First-principles data

DFT-PBEsol gives BiRuO3 in R3c a D(E) averaged from about 0.2 eV below to about 0.2 eV above EF of 0.622 states/eV per atom.